First-principles data

compound	space group	system	method	remark	γ_surf [J/m^2]
Ta2Ag2O7	Fd-3m	(311) facet	r2SCAN	-	0.97
Rh2CaO4	Pnma	(001) facet	r2SCAN	-	1.67
ZnHg2CaTe4	I-42m	(001) facet	r2SCAN+rVV10	-	0.22
TaI3Br	C2/m	(001) facet	r2SCAN	-	0.03
ordered K0.5Na0.5BTeO5	Pna2_1	(211) facet	r2SCAN	perhaps lowered by a distortion	0.94
Nb4Li2O11	C2/c	(10-1) facet	r2SCAN	perhaps lowered by a distortion	0.91
CuGe	P213	(111) surface	r2SCAN	perhaps lowered by a distortion	0.21
K15Ga7Al8O28(NH2)F3	P1	(001) surface	r2SCAN	-	0.71
GaBAs2	Pna2_1	(100) facet	r2SCAN	-	0.76
Pt2W2C	P6_3/mmc	(0001) facet	r2SCAN	-	1.74
ZrMg2O4	P4_122	(112) facet	r2SCAN	-	1.56
Zr2IrAu2Zn	Amm2	(011) surface	LDA	-	1.89